Computed values

| Compound | Functional | Remark | Energy difference ΔE with respect to the Pca21 phase [meV/atom] |
|---|---|---|---|
| anatase HfO2 | DFT-r2SCAN | doubtful: it includes the strain energy of another functional's geometry | 17.18 |